DFT results

At the r²SCAN+rVV10 level, a C40 tantalum digermanide(0001) slab (slab thickness = 9.0 Å) shows an electronic DOS in a window of about ±0.2 eV centered on the Fermi energy of 0.784 states/eV per atom.

According to DFT-PBE, a LiScTe4(001) slab (#14) (slab thickness = 10.4 Å) (remark: doubtful: it includes the strain energy of another functional's geometry) has a γ_surf of 0.26 J m-2.